Simulation summary

| crystal | case | theory | remark | result |
|---|---|---|---|---|
| the bcc Nb(110) / hcp Ru(0001) junction | listed from the bottom up, matched at 9:11 surface cells, strained by up to 0.1%, each crystal's close-packed rows turned from the last one's by 5° | r2SCAN meta-GGA | this method missed its lab check; an idealized interface | work of adhesion (between the lower Nb and the upper Ru) 4.89 J/m² |
| hcp Ru(0001) / C40 TaSi2(0001) junction | stack given from the bottom up, 3/1 in-plane cell matching, maximum strain 1%, parallel close-packed rows | DFT (PBEsol) | the same calculation in r2SCAN missed its lab check; an idealized interface | work of adhesion (between the lower Ru and the upper TaSi2) 5.56 J/m² |
| B20 CoSi(001) / 4 atomic planes of hcp Ru(0001) / B20 CoSi(001) junction | bottom-up layer order, 5:15:5 surface meshes in the common cell, largest strain 1.7%, in-plane misorientation of close-packed rows 3° between layers 1 and 2 and 3° between layers 2 and 3 | r2SCAN meta-GGA | this method missed its lab check; an idealized interface | work of adhesion (between the Ru and the upper CoSi) 3.61 J/m² |
| C40 TaSi2(0001) / 7 atomic planes of N-terminated rock-salt TiN(111) / C40 TaSi2(0001) junction | bottom-up layer order, 3:7:3 surface meshes in the common cell, largest strain 3%, in-plane misorientation of close-packed rows 17° between layers 1 and 2 and 17° between layers 2 and 3 | r2SCAN meta-GGA | this method missed its lab check; an idealized interface | work of adhesion (between the TiN and the upper TaSi2) 2.74 J/m² |
| coincidence interface of B20 CoSi(001) with two sheets of graphene | 4 surface cells on 15 of graphene, rotated 15°, with graphene strained by 0.8% and -3% | r2SCAN meta-GGA | this method missed its lab check; an idealized interface; the interface was relaxed in a higher electronic state; its electronic or magnetic state is unsure | work of adhesion 0.05 J/m² |
| hcp Ru(0001) / 3 atomic planes of Ta-terminated rock-salt TaN(111) / fcc Rh(111) junction | bottom-up layer order, 4:3:4 surface meshes in the common cell, largest strain 0.3%, in-plane misorientation of close-packed rows 30° between layers 1 and 2 and 30° between layers 2 and 3 | DFT (PBEsol) | the same calculation in r2SCAN missed its lab check; an idealized interface | work of adhesion (between the lower Ru and the TaN) 6.10 J/m²; work of adhesion (between the TaN and the upper Rh) 6.18 J/m² |
| the fcc Rh(111) / Rh2Si-terminated MnP-type RhSi(101) junction | listed from the bottom up, matched at 12:3 surface cells, strained by up to 2.4%, close-packed rows parallel | r2SCAN meta-GGA | this method missed its lab check; an idealized interface; it has moments that may be an artifact | work of adhesion (between the lower Rh and the upper RhSi) 3.69 J/m² |
| hcp Ru(0001) / Rh2Si-terminated MnP-type RhSi(101) junction | stack given from the bottom up, 12/3 in-plane cell matching, maximum strain 2.1%, parallel close-packed rows | RPBE | the same calculation in r2SCAN missed its lab check; an idealized interface | work of adhesion (between the lower Ru and the upper RhSi) 3.04 J/m² |